Computed values

According to GGA-PBEsol, CsCuTiN2 [P-4m2] has an average volume per atom of 17.2 Å3/atom.
According to Stillinger-Weber (force field), CdHg2ZnTe4 [Pmm2] (+2.4% uniaxial strain along [001]) has an average volume per atom of 32.6 Å3/atom.
According to GGA-PBEsol, PtAg [P-6m2, No. 187] (uniaxially strained by +2.25% along [0001]) has an average lateral strain of -0.500 %.
At the revPBE level, rock-salt cesium chloride (remark: doubtful) shows a directionally averaged hole effective mass (harmonic mean) of 2.209 m₀.